First-principles data

1. amorphous SiO2 with 4.1 OH per nm², etch step (*O)SiF3 + HF(g) + HF(g) → *OH + HF(g) + SiF4(g) (HF breaking the last Si-O back bond, with a second HF as the proton's relay; once the site has reacted with 2 HF), at a site where one Si atom starts bonded to F at 1.56, F at 1.57, F at 1.57, O at 1.60 Å, 1.45 nm² cell: ωB97M-V//r2SCAN+rVV10 with a CCSD(T) cluster correction (remark: r2SCAN+rVV10 missed its lab check on barriers; a better way to the gas may need less; a higher saddle may lie on the way; one patch of a glass that a learned potential made; one site of one small amorphous model; the surface is metastable, as it has a lower form) max_(i<j) (Ej − Ei) along the reaction path, including desorption 1.12 eV